Calculated properties

[PBEsol] MoIr₂Al in P4/mmm, No. 123: C13 = 209.0 GPa, C33 = 416.2 GPa, C44 = 200.4 GPa, Voigt-Reuss-Hill Poisson ratio ν_VRH = 0.256, aggregate compressional wave velocity V_P = 5.852 km s⁻¹, transverse wave speed c_T in a polycrystalline solid = 3.353 km s⁻¹
[r2SCAN] MgTaN₂ in I4₁/amd, No. 141: unit-cell edge length a = 4.288 Å, c-axis length = 8.842 Å, ρ_calc = 9.530 g cm⁻³, average nearest-neighbour interatomic distance = 2.144 Å
[PBEsol] MgIn₂GeN₄ in Pm, No. 6: effective mass of electrons = 0.08 m0
[r2SCAN] MgCaS₂ in R3̄m, No. 166: V/N = 20.2 Å^3/atom
[HSE06] Zr₂MoN in Immm, No. 71 (remark: doubtful: it includes the strain energy of another functional's geometry): E_f = -0.68 eV/atom
[LDA] YV2Al4 in I4/mmm, on the lattice of YNb2Al4: N(E) within ~0.2 eV of E_F = 0.628 states/eV per atom
[HSEsol+SOC] AgSn₃ in P4/mmm, No. 123 (remark: without LO-TO splitting): ω_max(Γ) = 106 cm⁻¹
[PET-MAD-S 1.6+D3(BJ) (machine-learned potential)] tin(IV) oxide in Ibam, No. 72, at 6 gigapascals: frequency of the lowest Γ-point optical mode (negative values denote imaginary frequencies) = 96.95 cm⁻¹
[r2SCAN] RbCl₂ in C2/m, No. 12: frequency of the lowest Γ-point optical mode (negative values denote imaginary frequencies) = 31.47 cm⁻¹
[PBEsol] Li₂CaMgCl₆ in R3, No. 146: V/N = 21.1 Å^3/atom
[PBEsol] MgZn₂WN₄ in I4̄2m, No. 121: V/N = 12.3 Å^3/atom
[SevenNet-0 (machine-learned potential)] CaCu2SiSe4 in I-42m (remark: doubtful: it relaxed to a cell whose proportions differ from the given one's by over 8%): frequency of the lowest Γ-point optical mode (negative values denote imaginary frequencies) = 45.44 cm⁻¹